Computed values

[DFT (r2SCAN)] Ga2ZnNb (space group P4/mmm): real part of the relative permittivity at 633 nm = 2.1, dielectric loss factor ε″ at 633 nm wavelength = 16
[DFT (r2SCAN)] ScY3P4 (space group Cmmm): real part of the relative permittivity at 633 nm = 8.2, dielectric loss factor ε″ at 633 nm wavelength = 11
[DFT (r2SCAN)] LaMn2C2 (space group Fddd): real part of the relative permittivity at 633 nm = 4.1, dielectric loss factor ε″ at 633 nm wavelength = 16
[DFT (r2SCAN)] Rh4Sc (space group I4/m): real part of the relative permittivity at 633 nm = -14, dielectric loss factor ε″ at 633 nm wavelength = 40
[DFT (r2SCAN)] InY2Ge2 (space group P4/mbm): real part of the relative permittivity at 633 nm = -2.4, dielectric loss factor ε″ at 633 nm wavelength = 25
[DFT (r2SCAN)] Sn2Cu2ScLa (space group P-3m1): real part of the relative permittivity at 633 nm = 5.6, dielectric loss factor ε″ at 633 nm wavelength = 16
[DFT (r2SCAN)] Zn2Rh3Nb (space group Cmmm): real part of the relative permittivity at 633 nm = 12, dielectric loss factor ε″ at 633 nm wavelength = 19
[DFT (r2SCAN)] Rh7Tm4Ge6 (space group Im-3m): real part of the relative permittivity at 633 nm = 8.7, dielectric loss factor ε″ at 633 nm wavelength = 29
[DFT (r2SCAN)] Ni2NbHfSi4 (space group P4mm): real part of the relative permittivity at 633 nm = 6.4, dielectric loss factor ε″ at 633 nm wavelength = 24
[DFT (r2SCAN)] PdIrZrSc (space group F-43m): real part of the relative permittivity at 633 nm = -5.6, dielectric loss factor ε″ at 633 nm wavelength = 12
[DFT (r2SCAN)] RhNi4Y2Si3 (space group P-4m2): real part of the relative permittivity at 633 nm = -3.9, dielectric loss factor ε″ at 633 nm wavelength = 18
[DFT (r2SCAN)] PdLa2Ge3 (space group Fmmm): real part of the relative permittivity at 633 nm = 3.7, dielectric loss factor ε″ at 633 nm wavelength = 17
[DFT (r2SCAN)] PtRhTa2 (space group P4/mmm): real part of the relative permittivity at 633 nm = 4.2, dielectric loss factor ε″ at 633 nm wavelength = 32
[DFT (r2SCAN)] CrMoTa6 (space group I4/mmm): real part of the relative permittivity at 633 nm = -0.53, dielectric loss factor ε″ at 633 nm wavelength = 18
[DFT (r2SCAN)] Sn2Pd2Ba (space group C2/m): real part of the relative permittivity at 633 nm = -6.3, dielectric loss factor ε″ at 633 nm wavelength = 14
[DFT (r2SCAN)] IrO2 (space group P42/mnm): real part of the relative permittivity at 633 nm = 0.36, dielectric loss factor ε″ at 633 nm wavelength = 3.2
[DFT (r2SCAN)] InAuLa (space group P-62m): real part of the relative permittivity at 633 nm = -4.0, dielectric loss factor ε″ at 633 nm wavelength = 26
[DFT (r2SCAN)] Pd3MgSc4 (space group P4/mmm): real part of the relative permittivity at 633 nm = -2.4, dielectric loss factor ε″ at 633 nm wavelength = 7.4
[DFT (r2SCAN)] YSc5Ga6 (space group Immm): real part of the relative permittivity at 633 nm = -0.58, dielectric loss factor ε″ at 633 nm wavelength = 27
[DFT (r2SCAN)] Zn9Sc2Y (space group R-3m): real part of the relative permittivity at 633 nm = -2.8, dielectric loss factor ε″ at 633 nm wavelength = 13
[r2SCAN+rVV10] ZnSr3O (space group Pm-3m): real part of the relative permittivity at 633 nm = 1.2, dielectric loss factor ε″ at 633 nm wavelength = 7.1
[DFT (r2SCAN)] La2IrSi3 (space group Fmmm): real part of the relative permittivity at 633 nm = 8.5, dielectric loss factor ε″ at 633 nm wavelength = 18
[r2SCAN+rVV10] Ba2GeBiAs (space group P2_1/m): real part of the relative permittivity at 633 nm = 8.1, dielectric loss factor ε″ at 633 nm wavelength = 8.4
[DFT (r2SCAN)] Au2LaCa (space group Amm2): real part of the relative permittivity at 633 nm = -7.1, dielectric loss factor ε″ at 633 nm wavelength = 8.4
[DFT (r2SCAN)] Pd2PtB (space group Pmmn): real part of the relative permittivity at 633 nm = -8.2, dielectric loss factor ε″ at 633 nm wavelength = 19
[r2SCAN+rVV10] NpPo (space group R-3m): real part of the relative permittivity at 633 nm = 1.2, dielectric loss factor ε″ at 633 nm wavelength = 7.4
[r2SCAN+rVV10] La2CaTe3 (space group P-3m1): real part of the relative permittivity at 633 nm = 2.1, dielectric loss factor ε″ at 633 nm wavelength = 3.6
[DFT (r2SCAN)] Mg4Au5Sb (space group P4/mmm): real part of the relative permittivity at 633 nm = -24, dielectric loss factor ε″ at 633 nm wavelength = 18
[DFT (r2SCAN)] La3CuAl4 (space group Pmmn): real part of the relative permittivity at 633 nm = -2.1, dielectric loss factor ε″ at 633 nm wavelength = 22
[r2SCAN+rVV10] Pd2BaAs (space group I4_1/amd): real part of the relative permittivity at 633 nm = 0.76, dielectric loss factor ε″ at 633 nm wavelength = 11
[DFT (r2SCAN)] Ga2Ag4Cu (space group Cmmm): real part of the relative permittivity at 633 nm = -14, dielectric loss factor ε″ at 633 nm wavelength = 21
[DFT (r2SCAN)] Bi2GaIn8 (space group C2/m): real part of the relative permittivity at 633 nm = -29, dielectric loss factor ε″ at 633 nm wavelength = 26